DFT results

[r2SCAN] In2ZrF6 in C2/m, +2% uniaxial strain along [100]: cell parameter a = 7.009 Å, b = 7.652 Å, cell length c = 7.028 Å, calculated density = 4.100 g/cm3, avg. NN distance r_NN = 2.129 Å, shortest center-to-vertex distance in the In coordination polyhedron = 2.516 Å
[r²SCAN+rVV10] BiGa3Te6 in No. 160: computed bandgap = 0.00 eV
[r2SCAN] SbGeSi6 in R3: electrical resistivity at 300 K = 68.7 micro-ohm cm
[HSE06] Rb2CaCl2I2 in No. 139, under biaxial strain of +1% in the (001) plane: computed bandgap = 5.14 eV